compound  space group  theory  computed direct gap Eg^dir [eV]
Cs8K8Pb15RhCl48  P-1, #2  HSE06  2.25